DFT results

crystal & case & functional & remark & result \\
\hline
atomic F on the Si-terminated hexagonal MoSi2(10-11) surface & 1.4 F/nm², most stable site & rev-vdW-DF2 & - & F height above the topmost atoms of the clean surface 1.14 Å; nearest-neighbor F–Si distance 1.65 Å; Bader net atomic charge Q(F) -0.86 e \\
F penetration TS at TiSi(210) (Si/Ti-terminated) & axes b < c < a, 1.0 F atoms/nm², between its most stable site up to 2.15 Å deep and that 2.15 to 4.3 Å deep & rev-vdW-DF2 & the saddle leads to a state with a displaced host atom & F height above the topmost atoms of the clean surface -1.88 Å; nearest-neighbor F–Ti distance 2.01 Å; Bader net atomic charge Q(F) -0.85 e \\
interstitial F atom beneath the Cu(100) surface & least strongly bound atom of the F adlayer (5.1 nm⁻², 3 per cell), lowest-energy site at a depth of 2.15 to 4.3 Å, other adatoms remaining on the surface & rev-vdW-DF2 & metastable, as a structure with another adatom moved lies lower & F height above the topmost atoms of the clean surface -2.36 Å; nearest-neighbor F–Cu distance 2.01 Å; distance between F and its nearest F neighbour in the adsorbed layer 5.70 Å; Bader net atomic charge Q(F) -0.74 e \\
transition-state structure for F diffusing into the Pd(111) slab & 1.7 F atoms/nm², between the most stable surface site and the most stable site 2.15–4.3 Å below the surface & rev-vdW-DF2 & the saddle leads to a state with a displaced host atom & F height above the topmost atoms of the clean surface -0.10 Å; nearest-neighbor F–Pd distance 2.08 Å; Bader net atomic charge Q(F) -0.61 e \\
Si-terminated PtSi(011) with F at the transition state for inward diffusion & axes b < a < c, the most weakly bound atom of an adsorbed layer of 5.1 F atoms/nm² (4 per cell), with the others left on the surface, between its most stable site up to 2.37 Å deep and that 2.37 to 4.73 Å deep & rev-vdW-DF2 & - & F height above the topmost atoms of the clean surface -3.71 Å; nearest-neighbor F–Si distance 1.66 Å; distance between F and its nearest F neighbour in the adsorbed layer 5.96 Å; Bader net atomic charge Q(F) -0.88 e \\
transition-state structure for F diffusing into the W(110) slab & θ_F = 10.5 nm⁻² (6 atoms/cell), least-bound adatom between its lowest on-surface minimum and its lowest subsurface minimum at depth ≤ 2.15 Å, rest of the adlayer still adsorbed & rev-vdW-DF2 & the saddle leads to a state with another adatom moved & F height above the topmost atoms of the clean surface -0.50 Å; nearest-neighbor F–W distance 2.01 Å; r(F–F) to the nearest neighbouring F atom 2.32 Å; distance between F and its nearest F neighbour in the adsorbed layer 2.32 Å; Bader net atomic charge Q(F) -0.81 e \\